Crystal  System  Functional  Remark  Adsorption energy (negative if bound) [eV]
H2O2 adsorbed on bare bixbyite In2O3(111)  coverage 0.56 per nm², intact  r2SCAN+rVV10  at best metastable, as a reacted form is lower in r2SCAN+rVV10  -1.26